* amorphous Ag20Ge19Si11S50: r²SCAN (remark: a learned potential made the glass) total dielectric constant (electronic + ionic) 13.8
* amorphous Si50B45Li5 oxide: r2SCAN with HSE06's shift (remark: a learned potential made the glass) computed Tauc optical gap 8.07 eV, refractive index at 633 nm 1.469
* amorphous (ZnO)0.794(WO3)0.148(In2O3)0.058: r2SCAN+rVV10 (remark: a learned potential made the glass) mass density (ρ) 6.177 g/cm³, Young's modulus (Y) 83.8 GPa, average cation coordination number 4.55, average bond distance 1.993 Å, formation energy per atom (E_form) -1.75 eV per atom
* amorphous La2O3–Nb2O5 (90 mol% La2O3, 10 mol% Nb2O5): r2SCAN+rVV10 (remark: a learned potential made the glass) mass density (ρ) 6.120 g/cm³, Young's modulus (Y) 81.6 GPa, average cation coordination number 6.47, average bond distance 2.420 Å, formation energy per atom (E_form) -3.60 eV per atom
* amorphous Ge5Si14Te45Se36 (at.%): r2SCAN with HSE06's shift (remark: a learned potential made the glass; this method failed a lab check: Tauc gap, between like materials) computed Tauc optical gap 0.932 eV
* amorphous Ge12Si15Te38Se35 (at.%): r2SCAN with HSE06's shift (remark: a learned potential made the glass; this method failed a lab check: Tauc gap, between like materials) computed Tauc optical gap 1.09 eV
* amorphous (Ga2O3)0.19(SiO2)0.333(WO3)0.238(ZnO)0.238: r2SCAN with HSE06's shift (remark: a learned potential made the glass) computed Tauc optical gap 4.38 eV, refractive index at 633 nm 1.768
* amorphous As13Sb56Te31 (at.%): r2SCAN+rVV10 (remark: a learned potential made the glass) mass density (ρ) 5.997 g/cm³, Young's modulus (Y) 26.3 GPa, average coordination number Z 2.89, average bond distance 2.853 Å, formation energy per atom (E_form) 0.0743 eV per atom
* Ni50W15B35 glass (at.%): r²SCAN (remark: a learned potential made the glass) mass density (ρ) 10.35 g/cm³, average bond distance 2.371 Å, formation energy per atom (E_form) -0.0853 eV per atom
* amorphous B68Na17P15 oxide: r2SCAN with HSE06's shift (remark: a learned potential made the glass) computed Tauc optical gap 7.50 eV, refractive index at 633 nm 1.514
* amorphous Zn58Ge23W19 oxide: r2SCAN with HSE06's shift (remark: a learned potential made the glass) computed Tauc optical gap 4.08 eV, refractive index at 633 nm 1.934
* amorphous As5Se67Te28: r2SCAN+rVV10 (remark: a learned potential made the glass) mass density (ρ) 4.799 g/cm³, Young's modulus (Y) 14.7 GPa, average coordination number Z 2.14, average bond distance 2.520 Å, formation energy per atom (E_form) 0.0892 eV per atom
* amorphous Sb28Ge10Se57S5: r2SCAN with HSE06's shift (remark: a learned potential made the glass; this method failed a lab check: Tauc gap, between like materials) computed Tauc optical gap 1.64 eV
* amorphous Si0.53Al0.19Mg0.18Zr0.1O1.3N0.28: r²SCAN (remark: a learned potential made the glass) total dielectric constant (electronic + ionic) 7.29
* amorphous (ZnO)0.5(WO3)0.2(GeO2)0.15(SiO2)0.15: r2SCAN with HSE06's shift (remark: a learned potential made the glass) computed Tauc optical gap 4.32 eV, refractive index at 633 nm 1.860
* amorphous Hf77La18Ba5 oxide: r2SCAN with HSE06's shift (remark: a learned potential made the glass) computed Tauc optical gap 5.43 eV, refractive index at 633 nm 2.053
* amorphous Sb40P9Se51 (at.%): r2SCAN+rVV10 (remark: a learned potential made the glass) mass density (ρ) 5.090 g/cm³, Young's modulus (Y) 20.7 GPa, average coordination number Z 2.61, average bond distance 2.619 Å, formation energy per atom (E_form) -0.130 eV per atom
* amorphous C35Si25B20N20 (mass density 2.934 g cm⁻³): r²SCAN (remark: a learned potential made the glass) total dielectric constant (electronic + ionic) 11.9
* amorphous (Nb2O5)0.307(TiO2)0.614(SiO2)0.078: r2SCAN+rVV10 (remark: a learned potential made the glass) mass density (ρ) 4.094 g/cm³, Young's modulus (Y) 83.9 GPa, average cation coordination number 5.40, average bond distance 1.922 Å, formation energy per atom (E_form) -3.04 eV per atom
* amorphous Ge13Se56S31 (at.%): r2SCAN+rVV10 (remark: a learned potential made the glass) mass density (ρ) 3.556 g/cm³, Young's modulus (Y) 10.1 GPa, average coordination number Z 2.26, average bond distance 2.290 Å, formation energy per atom (E_form) -0.0326 eV per atom
* amorphous Si17Te83: r2SCAN with HSE06's shift (remark: a learned potential made the glass) refractive index at 1550 nm 3.930
* amorphous Zn44Ga27Sn20Si9 oxide: r²SCAN (remark: a learned potential made the glass) total dielectric constant (electronic + ionic) 12.7
* amorphous (SiO2)0.693(Al2O3)0.222(P2O5)0.085: r2SCAN+rVV10 (remark: a learned potential made the glass) mass density (ρ) 2.468 g/cm³, Young's modulus (Y) 74.7 GPa, average cation coordination number 4.05, average bond distance 1.659 Å, formation energy per atom (E_form) -2.93 eV per atom
* amorphous Si77K14Mg9 oxide: r2SCAN with HSE06's shift (remark: a learned potential made the glass) computed Tauc optical gap 6.66 eV, refractive index at 633 nm 1.496
* amorphous Ge20Sb5Te27S48 (at.%): r2SCAN with HSE06's shift (remark: a learned potential made the glass) refractive index at 1550 nm 2.746
* amorphous Ga30Si15Se55: r2SCAN with HSE06's shift (remark: a learned potential made the glass) refractive index at 1550 nm 2.624
* amorphous Ge26Te74 (at.%): r2SCAN+D3 (remark: a learned potential made the glass) formation energy per atom (ΔE_f) 0.0663 eV per atom
* amorphous (SiO2)0.621(Y2O3)0.241(B2O3)0.138: r²SCAN (remark: a learned potential made the glass) total dielectric constant (electronic + ionic) 9.19
* amorphous Ga13Ge25Se62 (at.%): r2SCAN+rVV10 (remark: a learned potential made the glass) mass density (ρ) 4.482 g/cm³, Young's modulus (Y) 24.5 GPa, average coordination number Z 2.87, average bond distance 2.406 Å, formation energy per atom (E_form) -0.325 eV per atom
* amorphous (SiO2)0.83(Al2O3)0.135(B2O3)0.035: r2SCAN with HSE06's shift (remark: a learned potential made the glass) computed Tauc optical gap 6.99 eV, refractive index at 633 nm 1.498
* amorphous Ga18Te50S32 (at.%): r2SCAN+rVV10 (remark: a learned potential made the glass) mass density (ρ) 4.775 g/cm³, Young's modulus (Y) 24.8 GPa, average coordination number Z 2.62, average bond distance 2.526 Å, formation energy per atom (E_form) -0.237 eV per atom
* amorphous (SiO2)0.564(TiO2)0.213(BaO)0.16(La2O3)0.064: r²SCAN (remark: a learned potential made the glass) total dielectric constant (electronic + ionic) 10.1